DFT-HSE06 gives a pair made of O-site F and Sn-site Zn (F(O)–Zn(Sn)) in rutile stannic oxide (Q = 0, S = 1/2, point group ~Cs) a net spin on all the F atoms of 0.00 electrons, a net spin on all the O atoms of 1.02 electrons, a net spin on all the Sn atoms of -0.01 electrons and a net spin on all the Zn atoms of 0.00 electrons.

DFT-HSE06 gives a pair made of O-site F and an interstitial H atom (F(O)–H(i)) in C-type yttria (-1 charge state, S = 1/2, symmetry close to C1) a net spin on all the F atoms of 0.00 electrons, a net spin on all the H atoms of 0.00 electrons, a net spin on all the O atoms of 0.37 electrons and a net spin on all the Y atoms of 0.63 electrons.

DD-PBE0 on HSE06 geometries predicts that F on O's site next to a vacancy of O in α-quartz GeO2 [P3121] (charge 0, spin 1/2, about C1 symmetry) (remark: this charge is never the stable one) has a net spin on all the F atoms of 0.01 electrons, a net spin on all the Ge atoms of 0.62 electrons and a net spin on all the O atoms of 0.37 electrons.

DD-PBE0 on HSE06 geometries predicts that F on O's site next to N on O's site in hexagonal La2O3 [P-3m1] (charge -1, spin 1/2, on the O site with 6 La at a mean 2.73 Å and the O site with 4 La at a mean 2.39 Å, about Cs symmetry) (remark: this charge is never the stable one; the defect's images may have set the spin's place) has a net spin on all the F atoms of 0.01 electrons, a net spin on all the La atoms of 0.52 electrons, a net spin on all the N atoms of 0.06 electrons and a net spin on all the O atoms of 0.41 electrons.

DFT-HSE06 gives a pair made of O-site F and an interstitial H atom (F(O)–H(i)) in zircon-type hafnium orthosilicate (-1 charge state, S = 1/2, symmetry close to C1) (remark: this charge is never the stable one) a net spin on all the F atoms of 0.03 electrons, a net spin on all the H atoms of 0.08 electrons, a net spin on all the Hf atoms of 0.65 electrons, a net spin on all the O atoms of 0.20 electrons and a net spin on all the Si atoms of 0.04 electrons.

DFT-HSE06 predicts that a pair made of O-site F and Hf-site Y (F(O)–Y(Hf)) in HfZrO4 (HZO) [Pc, No. 7] (polar o-phase, (001) planes stacked Hf/Zr/Hf/Zr, q = +1, spin state S = 1/2, O site with a first shell of 2 Hf + 1 Zr at d_avg = 2.11 Å, local symmetry ~C1) (remark: a lower, rearranged state exists) has a net spin on all the F atoms of 0.00 electrons, a net spin on all the Hf atoms of -0.01 electrons, a net spin on all the O atoms of 1.04 electrons, a net spin on all the Y atoms of 0.00 electrons and a net spin on all the Zr atoms of -0.03 electrons.